DFT results

[r2SCAN+rVV10] clean amorphous InGaZnO4 surface, surface O atom (bonded to Ga, Zn and In, and to Mg of the adsorbate; 1.7 Å below the adsorbate-free surface's top heavy atom) beside intact adsorbed MgCp2, adsorption density 0.86 nm⁻² (remark: one small patch, and a learned potential made the glass; partly dissociated, with a bond stretched by over 18%; at best metastable, as a reacted form is lower): bond distance R(O–Ga) = 1.89 Å, bond distance R(O–Zn) = 2.00 Å, bond distance R(O–In) = 2.40 Å, substrate–adsorbate bond distance d(O–Mg) = 1.99 Å
[r2SCAN molecular dynamics] α-quartz SiO2(0001) with 9.7 geminal silanols per nm², recoil ejection of Si(OH)2 from the surface, kick along the outward normal to the group Si(OH)2 as a whole, which has 2 Si-O bonds to the surface and whose Si lies 1.00 Å below the highest atom, 1.44 nm² cell at 0 K, one trajectory after a recoil of 17.04 eV (remark: may be off, as the trajectory didn't conserve energy well): magnetization integrated over the atomic spheres of the Si(OH)2 at 183.05 fs = 0.00 μB, magnetization integrated over the atomic spheres of the Si(OH)2 at 254.7 fs = 0.00 μB, magnetization integrated over the atomic spheres of the Si(OH)2 at 310.47 fs = 0.00 μB